With r2SCAN+rVV10, we obtain for the reaction OH* + BuSH → SBu* + H2O (BuSH = butanethiol) on OH-terminated monoclinic HfO2(-111) (2.3 terminal and 2.3 bridging OH nm⁻²) (lateral cell area: 1.31 nm²) a Bader charge of the reacting O atom at the transition state of -1.22 e, a Bader charge of the reacting S atom at the transition state of -0.43 e and a Bader charge of the reacting H atom at the transition state of 0.37 e.
With r2SCAN+rVV10, we obtain for the reaction Ru(dmpd)* + H2 → RuH(dmpd)* + H* (with that H on an atom that held the fragment) on methylated amorphous SiO2 (a model of SiOCH), with 2.8 Si-CH3 and 1.4 OH per nm², carrying the product of O-H* + Ru(dmpd)2 → O-Ru(dmpd)* + Hdmpd (1.45 nm² cell) (remark: one patch of a glass that a learned potential made; the precursor's own reaction is doubtful; the slab may have a lower form) a Bader charge of the reacting O atom at the transition state of -1.44 e and a Bader charge of the reacting Ru atom at the transition state of 0.76 e.
Calculations on the reaction O-H* + MoO2Cl2 → O-MoO2Cl* + HCl at a full inhibitor layer of trimethoxy(phenyl)silane (bound by SiPh(OMe)3 + H* → SiC8H11O2* + CH4O; 1.8 per nm²), less one molecule per cell, on amorphous Al2O3 with 7.2 OH per nm² (1.11 nm² cell) with r2SCAN+rVV10 (remark: one patch of a glass that a learned potential made; the slab has a lower form) yield a Bader charge of the reacting O atom at the transition state of -1.31 e, a Bader charge of the reacting H atom at the transition state of 0.52 e, a Bader charge of the reacting Mo atom at the transition state of 2.58 e and a Bader charge of the reacting Cl atom at the transition state of -0.61 e.